Computed values

According to LAK on r2SCAN geometries, an O atom (bonded to 1 In, 2 Ga and 1 Zn; 3.36 Å from the defect) at interstitial H (charge +1; as a hydroxyl; nearest metals Ga at 2.4 Å, Zn at 2.5 Å, Zn at 2.6 Å, In at 2.9 Å and Zn at 2.9 Å) in a-InGaZnO4 cooled at a rate of 270 × 10¹² K/s (remark: such values missed their lab check; a learned potential made the glass; includes a lasting rearrangement of the glass) has a quadrupole coupling C_Q of ¹⁷O of 1.54 MHz.